Calculated properties

## hydrogenated amorphous silicon carbide (SiC:H) with 42% H (modelled as Si40C44H60), one NH3 molecule, at one cell's lowest site, centred 2.28 Å from the nearest atom of the undisturbed glass, closest contact H to H 1.97 Å
r2SCAN on r2SCAN+rVV10 geometries results
remark: not checked against measurements; the glass is a bond-switching model
gas insertion energy E_ins (w.r.t. the free gas, negative for binding): 0.02 eV

## regular Al-O bond near the interface of Al2O3 on cation-terminated In0.5Ga0.5As(001), 1.3 Å into the amorphous Al2O3 from interface 1, the upper cation-terminated (001) face of In0.5Ga0.5As against Al2O3, total charge 0, reaction: among the atoms of Al-O + H2, a step that breaks Ga-O, O-Al, O-Al and H-H and forms Ga-H, In-O and O-H
r2SCAN+rVV10 results
remark: one path at one site in one model; a more direct path may be much lower; not checked against measurements
apparent activation energy relative to the separated neutral site and gas-phase H₂: 2.15 eV

## formation of [Ru(NH₃)₂(H₂O)₄]²⁺ from [Ru(NH₃)(H₂O)₅]²⁺ and NH₃ in aqueous solution with release of H₂O
PBE0-D3(BJ)/SMD//B3LYP-D4 with no outer waters results
remark: the same calculation in ωB97M-V/SMD missed its lab check; the method's mean absolute error on like measurements is 8.8 log units
common logarithm of the equilibrium binding constant at 25 °C: 10.0

## vacancy-compensated Lu-doped Pca2₁ HfO₂, Lu on 12.5% of cation sites and vacancies on 3.12% of O sites, zero external stress, random alloy modelled by one Hf₂₈Lu₄O₆₂ SQS
r²SCAN results
remark: not checked against measurements
unit-cell parameter a: 5.249 angstrom
unit-cell dimension along the b axis: 5.057 angstrom
c-axis lattice parameter: 5.109 angstrom

## α-cristobalite SiO₂(101) (4.9 single silanols per nm²) with adsorbed POCl₃, not dissociated, surface concentration 0.61E14 cm-2
r2SCAN+rVV10 results
net QTAIM charge of the adsorbate: 0.03 e
change in vacuum level on adsorption: -0.55 eV

## V₅P₃ (P6₃/mcm)
r2SCAN+rVV10//rev-vdW-DF2 results
remark: not checked against measurements
formation energy (from solid V and black phosphorus): -0.9 eV/atom

## MgO (Fm3̄m), N substitutional on O, energetically preferred configuration in each charge state
HSE06 results
remark: not checked against measurements
ΔV_rel (q = -1, E_F = E_V): 5.0 Å3
ΔV_rel (q = -1, E_F = E_C): -5.4 Å3
change in formation energy per unit tensile biaxial strain in the (001) plane for charge state -1 with the Fermi level at the valence band maximum: -71 meV/%
linear coefficient of E_f(ε) for uniaxial stress in the [110] direction, ε > 0 in tension, charge state -1, ε_F at the VBM: -34 meV/%

## Mo(NMe2)4 adsorbed on amorphous Si2N2O with 1.7 NH2, 3.4 OH and 3.4 NH per nm², not dissociated, surface concentration 0.85E14 cm-2
r2SCAN+rVV10 results
remark: one small patch, and a learned potential made the glass; the surface is metastable, as it has a lower form
min. d(H···N), H-bond with surface O-H as the donor: 1.87 angstrom
largest change in molybdenum-nitrogen bond length on adsorption: 0.027 angstrom
largest change in carbon-nitrogen bond length on adsorption: 0.010 angstrom

## reaction SiCH3* → CH3* + Si* on Si-terminated hexagonal MoSi2(10-11)
r2SCAN+rVV10//rev-vdW-DF2 results
remark: not checked against measurements
Δ_rE for separately adsorbed species: 0.03 eV

## reaction chd* → cyclo[CH2CHCHCHCHCH]* + H* on Al-terminated RuAl(100), chd: 1,3-cyclohexadiene
optB88-vdW//rev-vdW-DF2 results
remark: the same calculation in rev-vdW-DF2 missed its lab check; the program warned about an electronic state
activation barrier relative to the adsorbed reactant: 1.07 eV
transition-state energy referenced to the vapor-phase reactant: -0.75 eV

## the reaction HCl* + O* → OH* + Cl* on Al/Sc-terminated Al3Sc(111)
harmonic transition-state theory on optB88-vdW//rev-vdW-DF2 results
remark: the same calculation in rev-vdW-DF2 missed its lab check on barriers
base-10 logarithm of the per-site forward rate constant in s⁻¹ at 200 °C and unit coverages: 9.9
base-10 logarithm of the per-site forward rate constant in s⁻¹ at 300 °C and unit coverages: 10.1
base-10 logarithm of the per-site forward rate constant in s⁻¹ at 400 °C and unit coverages: 10.2
log₁₀(k_−1/s⁻¹), reverse step, per site with θ = 1 for each reacting adsorbate, T = 300 °C: 6.5

## H-passivated Si(001)-(2×1) with −1.5% biaxial in-plane strain, reaction Ge2H6(g) + H* → GeH3* + GeH4(g) (exchange with a surface group; the molecule's Ge atom gives one of its own H atoms to the leaving group, and takes the surface's) at a surface Si atom, 2.29 nm² surface cell
transition-state theory on r2SCAN+rVV10 results
remark: not checked against measurements
decadic logarithm of the rate per available site in 1/s, from the gas phase over the barrier, at 1 Torr and 400 °C: -8.4
decadic logarithm of the rate per available site in 1/s, from the gas phase over the barrier, at 1 Torr and 600 °C: -5.8
decadic logarithm of the rate per available site in 1/s, from the gas phase over the barrier, at 1 Torr and 800 °C: -4.1
decadic logarithm of the rate per available site in 1/s, from the gas phase over the barrier, at 1 Torr and 1000 °C: -2.9
log10 k (s⁻¹) for barrier crossing from the adsorbed state, 400 °C: 0.6
log10 k (s⁻¹) for barrier crossing from the adsorbed state, 600 °C: 3.6

## Fe⁺ + Cl + 2e⁻ channel of gas-phase FeCl electron ionization
PBE0-D3(BJ)//ωB97X-D3(BJ) results
remark: not checked against measurements; a ground state's spin is unsure
thermochemical threshold E_th(0 K): 11.35 eV

## gaseous Sb(OH)3⁻, doublet, anion of: trihydroxoantimony
ωB97X-D3(BJ) results
shortest distance from the central antimony atom to a ligand oxygen atom: 2.000 angstrom
maximum Sb–O distance (central atom to ligand): 2.200 angstrom
minimum bond angle θ(O–Sb–O): 77 deg
widest O–Sb–O angle: 158 deg

## CO2 adsorbed on Ru(0001) precovered with 9.8 O per nm², 1.02 nm² cell
rev-vdW-DF2 results
remark: this method missed its lab check on clean surfaces
chemisorption or physisorption energy (negative if bound): -0.21 eV

## two-atom system of uncharged He and Ge in free space, head-on impact, CM-frame energies, lowest electronic state obtained
scalar-relativistic Hartree-Fock results
remark: not checked against measurements
closest-approach distance at 1000 eV: 0.2292 angstrom
closest-approach distance at 3000 eV: 0.1299 angstrom

## SiF₄ adsorbed on NH₂/NH₃-terminated AlN(0001), 3 NH₂ and 1 NH₃ per 4 top Al atoms, not dissociated, surface concentration 1.00E14 cm-2
HSE06-D3//r2SCAN+rVV10 results
remark: not checked against measurements; the slab has an unscreened polarization field
E_slab+ads − E_slab − E_ads,free: -0.30 eV

## W(110) with adsorbed SiO
rev-vdW-DF2 results
remark: this method missed its lab check on binding energies
Gibbs adsorption energy within the harmonic approximation at 200 °C and 10 Pa: -2.20 eV
Gibbs adsorption energy within the harmonic approximation at 300 °C and 10 Pa: -1.95 eV
Gibbs adsorption energy within the harmonic approximation at 400 °C and 10 Pa: -1.70 eV

## interstitial O at the coincidence interface of RuAl(110) with Ti(0001), one solute atom per 1.26 nm², matched at 10:18 surface cells, rotated by 5.3°, Ti strained by -2.2% and -4.2%
r²SCAN results
remark: not checked against measurements; an idealized interface, with no sites tried inside the Ti; a lower, rearranged form isn't counted; the conductor would break within itself first
free-surface segregation energy from an interstitial site in bulk RuAl (negative if bound) (solute on the Ti fracture surface): -4.98 eV

## clean α-Al₂O₃(0001) surface, C atom (in CH3In; bonded to 3 H and In) of reacted InMe3 (split into CH3In (on O) and 2 × CH3 (on Al)), surface coverage 0.73 nm⁻²
HSE06 ΔSCF on r2SCAN+rVV10 geometries results
remark: its lab check passed, but had no case like this; other products may be lower
C 1s XPS peak position on a binding-energy scale zeroed at the adsorbate-free surface's vacuum level and calibrated with one measured line: 289.27 eV

## substitutional C_O in the a-SiO₂-based stack between W(110) electrodes, O excess 1.8 nm⁻², 1.2 Å from the outermost electrode layer at interface 1, site with 1 Si + 2 W nearest neighbours, areal density 8.8×10¹³ cm⁻²
HSE06 results
remark: one site in one model
Bader charge transfer from defect to electrode, in electrons gained by the electrode: -0.48
Bader charge on C: -1.89 e

## amorphous InGaZnO4 (cooled at 3 K/ps), Ga atom (bonded to 4 O; 3.76 Å from the defect) at an O vacancy (charge 0; the missing O was bonded to 1 In and 2 Ga; nearest metals Ga at 1.7 Å, In at 1.9 Å, Ga at 2.4 Å, In at 3.3 Å and Ga at 3.4 Å)
r²SCAN results
remark: not checked against measurements; a learned potential made the glass; with the core hole its sign may differ
initial-state contribution to the Ga 1s binding energy shift from the average over Ga atoms in the defect-free film: 0.03 eV
initial-state Ga 1s core-level shift (CLS) from the same atom's binding energy in the pristine structure: 0.06 eV

## free-standing (112) slab of tetragonal (P42/nmc) ZrO₂ with 8 cation layers, Miller indices referred to a 3.6 × 3.6 × 5.2 Å cell, NH substituted for O, 3 per 37 Å² surface cell on each side
HSE06 on r2SCAN+rVV10 geometries results
remark: not checked against measurements; sensitive to the arrangement of H
absolute vacuum-level difference between the two surfaces: 0.00 eV
change in ionization potential relative to the bare film (from the bulk VBM, averaged over both surfaces): -0.72 eV

## the reaction MoOF4(g) + 7/4 chd(g) → Mo(s) + 5/3 C6H6(g) + 1/2 CO2(g) + 4 HF(g), chd: 1,3-cyclohexadiene
r2SCAN+rVV10//rev-vdW-DF2 results
remark: this method missed its lab check, putting depositions too far uphill
ΔE_elec of reaction: 1.58 eV
Δ_rG at 200 °C, p_i = 1 bar for every gas: -0.67 eV
Δ_rG at 300 °C, p_i = 1 bar for every gas: -1.11 eV
Δ_rG at 400 °C, p_i = 1 bar for every gas: -1.55 eV

## 4H-SiC, Os substitutional on Si, energetically preferred configuration in each charge state
HSE06 results
remark: not checked against measurements
ε(0/-) − E_v: 2.77 eV
pressure dependence of the (0/-1) level above E_V, d(E_T − E_V)/dP: 4 meV/GPa
shift per unit pressure of the (0/-1) trap depth measured from the conduction band edge, E_C − E_T: -2 meV/GPa

## the gas-phase oxidative addition Co(CH2CHCH2)(CO)2 + HCl → CoH(CH2CHCH2)Cl(CO)2
ωB97X-D3(BJ) results
Hirshfeld atomic charge on cobalt in reactant 1: -0.01 e
d(Cl–H) of the reacting bond in the second reactant: 1.28 angstrom
MBO of the reacting Cl–H bond in reactant 2: 0.99
Hirshfeld charge on Cl in the second reactant: -0.13 e

## hydroxylated m-HfO₂(1̄11) surface (OH coverage: 2.3 nm⁻² terminal, 2.3 nm⁻² bridging), band of the skeletal bend at Hf bonded to F and six O (mixed with the Hf-O stretch of OH bonded to two Hf; skeletal bend at OH bonded to two Hf; the 4th highest in wavenumber of 4 such; one mode per cell) at the reacting site after the step O-H* + WF6 → O-WF5* + HF, cell area 1.3 nm²
rev-vdW-DF2 results
remark: not checked against measurements; the product may have lower forms; less sure, as it couples to atoms that were held
infrared band strength per cell for out-of-plane polarisation: 0.1 km/mol

## bare Si(100), with buckled dimers (p(2×2)) versus methylated amorphous SiO2 (a model of SiOCH), with 2.8 Si-CH3 and 1.4 OH per nm², initial uptake of GeH4 with no inhibitor, precursor partial pressure 10 Pa
transition-state theory on HSE06-D3(BJ)//r2SCAN+rVV10 (no better than guessing on published processes) results
remark: r2SCAN+rVV10 missed its lab check on sticking probabilities; first steps on ideal surfaces, not a film's selectivity; one patch of a glass that a learned potential made; the slab may have a lower form; this approach missed its lab check on selectivity; uptake on bare Si may be too low
log10 uptake rate ratio (bare Si to SiOCH) at 400 °C: 13.9
log10 uptake rate ratio (bare Si to SiOCH) at 500 °C: 12.1
log10 uptake rate ratio (bare Si to SiOCH) at 600 °C: 10.3

## amorphous In-Ga-Zn oxide (In:Ga:Zn = 1:4:1), metal with a share of the trapped electrons at interstitial H (charge -1; with two electrons trapped on metals)
r2SCAN ΔSCF results
remark: not checked against measurements; a learned potential made the glass; without the cell's charged background, about 0.2 eV higher per unit of positive charge; some sites may ionize in a larger cell; most sites include a lasting rearrangement of the glass; most sites are probably less stable than at charge +1
In 3d BE shift vs. the defect-free film's In mean (average of 9 In sites): -0.49 eV
In 3d binding energy minus its mean value in the defect-free film (minimum over 9 In sites): -0.88 eV
highest In 3d core-level shift among 9 In sites, relative to the mean In 3d binding energy of the defect-free film: -0.06 eV

## an N vacancy near the interface of Si3N4 on Si(001), 0.5 Å into the Si from interface 2, at a site bonded to 3 Si
HISS results
remark: one site in one model; shallow levels aren't counted
most stable defect charge state with the Fermi energy at the top of the silicon valence band: 1 e
stable charge q with the Fermi energy at the bottom of the Si conduction band: -1 e

## the Σ11 (332)[1-10] symmetric tilt grain boundary in fcc Al
r²SCAN results
remark: not checked against measurements
work of separation into two free surfaces: 1.48 J m⁻²

## dissociation of adsorbed OH into H* and O* on Rh(111) at an O precoverage of 7.9 nm⁻², surface cell area 1.01 nm²
harmonic transition-state theory on optB88-vdW//rev-vdW-DF2 results
remark: the same calculation in rev-vdW-DF2 missed its lab check on clean surfaces' barriers; the layer rearranges into a higher form than its reference, and a lower one may exist; the search may have missed a lower arrangement of the layer
log10(k_1/s⁻¹), forward step, T = 200 °C: -1.3
log10(k_1/s⁻¹), forward step, T = 300 °C: 1.2
log10(k_1/s⁻¹), forward step, T = 400 °C: 3.0
log₁₀(k_−1/s⁻¹), reverse step, per site with θ = 1 for each reacting adsorbate, T = 300 °C: 4.5